DFT results

According to r2SCAN, CsF₅K₂Rb₂ (C2/m) has a lowest q = 0 optical phonon frequency ν_opt (minus sign if imaginary) of 47.90 cm^-1, a mean clamped-ion dielectric constant of 2.066 and a long-wavelength index of refraction (isotropic average) of 1.438.
According to WC, CuO₂Rb₅Te (P4/mmm) has an effective mass of electrons of 0.47 m0.
According to r2SCAN+D3(BJ), K3WO3F3 (R3) has a cell volume per atom of 16.8 A^3/atom.
According to vdW-DF-cx, Mn₅Mo (C2/m) has a computed band-gap energy of 0.00 eV.
At the r2SCAN level, HfNb4 (C2/m) shows a DOS near EF (about ±0.2 eV) of 1.379 states/eV per atom.
At the r2SCAN level, Hg4Se2STe (Pm) shows an a-axis length of 7.205 Å, a length of lattice vector b of 4.389 Å, a lattice parameter c of 7.612 Å, a volumetric mass density of 7.727 g/cc, a mean nearest-neighbor separation of 2.637 Å and a β angle of the conventional unit cell of 90.01 °.
According to HSE06, CSi₆Sn (Pm) (-2.25% biaxial strain in the (100) plane) has a strain energy per atom of 14.87 meV atom⁻¹ and a mean in-plane normal stress in the tension-positive convention of -5.829 GPa.
According to PBEsol, OII-hafnium(IV) oxide (+1.2% biaxial strain in the (001) plane) has a strain energy per atom of 3.743 meV atom⁻¹ and a mean in-plane normal stress in the tension-positive convention of 4.993 GPa.
According to SevenNet-l3i5+D3(BJ) (machine-learned potential), S₂SeZn₃ (R3m) (+4.5% biaxial strain in the (0001) plane) has a strain energy per atom of 32.12 meV atom⁻¹ and a mean in-plane normal stress in the tension-positive convention of 5.214 GPa.
At the optB88-vdW level, TaO (P4/nmm) shows a DOS near EF (about ±0.2 eV) of 0.640 states/eV per atom and a Fermi velocity averaged over the Fermi surface of 4.032 10⁵ m/s.
According to DD-r2SCANH, O₃RaZr (Pm3̄m) has a computed lowest direct bandgap of 5.702 eV.
At the PBEsol level, Ca2SnTe3 (Immm) shows an arithmetic mean of the Voigt and Reuss shear moduli of 24.15 GPa, a polycrystalline Young's modulus (Hill) of 60.89 GPa, a ν_VRH of 0.261, a polycrystalline longitudinal sound velocity of 3.822 km/s and a transverse elastic wave velocity in the polycrystal of 2.175 km/s.
According to HSE06, F₆HgNaRb₂ (Fm3̄m) has a computed band-gap energy of 0.00 eV.
According to WC, AsB₂Sb (R3m) (+2.4% biaxial strain in the (0001) plane) has a cell volume per atom of 16.8 A^3/atom.
According to optB88-vdW, 1T-stannic selenide (+4.5% shear strain between [11-20] and [1-100]) has a lowest q = 0 optical phonon frequency ν_opt (minus sign if imaginary) of 115.4 cm^-1.
At the LDA level, CaAl2Si2-type As₂BaCd₂ shows a cell volume per atom of 25.9 A^3/atom.